Calculated properties

Formula & System & Method & Remark & Energy of mixing from WSTe and MoSTe as such sheets [meV/atom] \\
\hline
MoW₃S₄Te₄ & two-dimensional structure & DFT-PBE & doubtful: the cell and its end members may not have kept one structure & -2.090 \\
Mo₂WS₃Te₃ & two-dimensional structure & PET-OMAD-S (machine-learned potential) & doubtful: the cell and its end members may not have kept one structure & -2.099 \\